{"formula": "gas-phase dissociative ionization e⁻ + Ru(CO)2(CNMe) → Ru(CO)2 + CNMe⁺ + 2 e⁻", "case": "CNMe: methyl isocyanide", "xc": "B2GP-PLYP-D3(BJ)//ωB97X-D3(BJ)", "remark": "not checked against measurements", "thermodynamic threshold energy at 0 K [eV]": 13.29}
{"formula": "gas-phase dissociative electron attachment e⁻ + Hf(MeCp)(NMe2) → Hf(MeCp)⁻ + NMe2", "xc": "r2SCAN-D4//ωB97X-D3(BJ)", "remark": "not checked against measurements; a ground state's spin is unsure", "thermodynamic threshold energy at 0 K [eV]": 3.23}
{"formula": "fragmentation of an isolated PtO(OH) molecule into PtO⁻ and OH upon electron attachment", "xc": "CCSD(T)//ωB97X-D3(BJ)", "remark": "not checked against measurements; some of this molecule's thresholds have a large triples correction; spin-contaminated", "thermodynamic threshold energy at 0 K [eV]": 1.27}
{"formula": "gas-phase dissociative ionization e⁻ + Sb2 → Sb⁺ + Sb + 2 e⁻", "case": "parent molecule: diantimony", "xc": "CCSD(T)//ωB97X-D3(BJ)", "remark": "not checked against measurements; an atom's spin-orbit lowering may be too small", "thermodynamic threshold energy at 0 K [eV]": 11.31}
{"formula": "the gas-phase dissociative electron attachment e⁻ + GaMe(OMe)2 → Ga(OMe)2⁻ + CH3", "xc": "ωB97M-V//ωB97X-D3(BJ)", "remark": "not checked against measurements", "thermodynamic threshold energy at 0 K [eV]": 1.00}
{"formula": "gas-phase dissociative ionization e⁻ + GeH(NMe2) → GeH + NMe2⁺ + 2 e⁻", "xc": "r2SCAN-D4//ωB97X-D3(BJ)", "remark": "not checked against measurements; a ground state's spin is unsure; the ion is taken intact, though it has a lower isomer", "thermodynamic threshold energy at 0 K [eV]": 11.80}
{"formula": "gas-phase dissociative electron attachment e⁻ + SiCl3(NMe2) → SiCl3⁻ + NMe2", "xc": "CCSD(T)//ωB97X-D3(BJ)", "remark": "not checked against measurements", "thermodynamic threshold energy at 0 K [eV]": 1.34}
{"formula": "gas-phase dissociative electron attachment e⁻ + HfCl2(OMe)2 → HfCl(OMe)2⁻ + Cl", "xc": "r2SCAN-D4//ωB97X-D3(BJ)", "remark": "not checked against measurements", "thermodynamic threshold energy at 0 K [eV]": 4.86}
{"formula": "gas-phase dissociative electron attachment e⁻ + Ru(CO)3(py) → Ru(CO)2(py)⁻ + CO", "case": "py: pyridine", "xc": "r2SCAN-D4//ωB97X-D3(BJ)", "remark": "not checked against measurements", "thermodynamic threshold energy at 0 K [eV]": 0.60}
{"formula": "gas-phase dissociative ionization e⁻ + Ti(C5Me5)(OMe) → Ti(OMe) + C5Me5⁺ + 2 e⁻", "xc": "B2GP-PLYP-D3(BJ)//ωB97X-D3(BJ)", "remark": "not checked against measurements; a ground state's spin is unsure", "thermodynamic threshold energy at 0 K [eV]": 11.29}
{"formula": "the gas-phase dissociative electron attachment e⁻ + RuI2(CO)2 → RuI(CO)2⁻ + I", "xc": "ωB97M-V//ωB97X-D3(BJ)", "remark": "not checked against measurements", "thermodynamic threshold energy at 0 K [eV]": -0.70}
{"formula": "gas-phase ion-pair formation e⁻ + Hf(NH2)(NMe2) → Hf(NH2)⁺ + NMe2⁻ + e⁻", "xc": "ωB97M-V//ωB97X-D3(BJ)", "remark": "not checked against measurements; spin-contaminated", "thermodynamic threshold energy at 0 K [eV]": 9.66}
{"formula": "the gas-phase dissociative ionization e⁻ + InH(OtBu) → InH⁺ + OtBu + 2 e⁻", "xc": "B2GP-PLYP-D3(BJ)//ωB97X-D3(BJ)", "remark": "not checked against measurements", "thermodynamic threshold energy at 0 K [eV]": 9.95}
{"formula": "gas-phase dissociative electron attachment e⁻ + Hf(EtCp)(NMe2) → Hf(EtCp)⁻ + NMe2", "xc": "PBE0-D3(BJ)//ωB97X-D3(BJ)", "remark": "not checked against measurements; a ground state's spin is unsure", "thermodynamic threshold energy at 0 K [eV]": 3.29}
{"formula": "gas-phase electron–PCl₂ collision process yielding the PCl⁺ fragment ion, a neutral Cl atom and 2 free electrons", "xc": "B2GP-PLYP-D3(BJ)//ωB97X-D3(BJ)", "remark": "not checked against measurements", "thermodynamic threshold energy at 0 K [eV]": 12.39}
{"formula": "gas-phase dissociative ionization e⁻ + SbMe2(SMe) → SbMe(SMe)⁺ + CH3 + 2 e⁻", "xc": "CCSD(T)//ωB97X-D3(BJ)", "remark": "not checked against measurements", "thermodynamic threshold energy at 0 K [eV]": 9.40}
{"formula": "gas-phase dissociative electron attachment e⁻ + HfCp2(OMe)2 → HfCp(OMe)2 + Cp⁻", "xc": "ωB97M-V//ωB97X-D3(BJ)", "remark": "not checked against measurements", "thermodynamic threshold energy at 0 K [eV]": 1.95}
{"formula": "electron-induced dipolar dissociation of gaseous ReO₃H into ReO₃⁻ and H⁺", "xc": "B2GP-PLYP-D3(BJ)//ωB97X-D3(BJ)", "remark": "not checked against measurements", "thermodynamic threshold energy at 0 K [eV]": 13.67}
{"formula": "reaction Mo(CO)₄(N₂)(g) + e⁻ → Mo(CO)₃(N₂)(g) + CO⁺(g) + 2e⁻", "xc": "r2SCAN-D4//ωB97X-D3(BJ)", "remark": "not checked against measurements", "thermodynamic threshold energy at 0 K [eV]": 15.53}
{"formula": "gas-phase ion-pair formation e⁻ + TiCl3(acac) → TiCl3⁻ + acac⁺ (rearranged) + e⁻", "case": "acac: acetylacetonato", "xc": "B2GP-PLYP-D3(BJ)//ωB97X-D3(BJ)", "remark": "not checked against measurements", "thermodynamic threshold energy at 0 K [eV]": 10.43}
{"formula": "gas-phase ion-pair formation e⁻ + ZrF4(OMe2) → ZrF4⁻ + Me2O⁺ + e⁻", "xc": "ωB97M-V//ωB97X-D3(BJ)", "remark": "not checked against measurements", "thermodynamic threshold energy at 0 K [eV]": 10.06}
{"formula": "gas-phase dissociative electron attachment e⁻ + InH2(hmds) → InH2 + hmds⁻", "case": "hmds: bis(trimethylsilyl)amido", "xc": "B2GP-PLYP-D3(BJ)//ωB97X-D3(BJ)", "remark": "not checked against measurements", "thermodynamic threshold energy at 0 K [eV]": 1.06}
{"formula": "gas-phase ion-pair dissociation e⁻ + AlH₂(PH₃) → AlH(PH₃)⁺ + H⁻ + e⁻", "xc": "CCSD(T)//ωB97X-D3(BJ)", "remark": "not checked against measurements", "thermodynamic threshold energy at 0 K [eV]": 8.64}
{"formula": "dissociation of an isolated TaF₄(NH₂) molecule into TaF₃(NH₂) and F⁻ upon capture of a free electron", "xc": "r2SCAN-D4//ωB97X-D3(BJ)", "remark": "not checked against measurements", "thermodynamic threshold energy at 0 K [eV]": 3.04}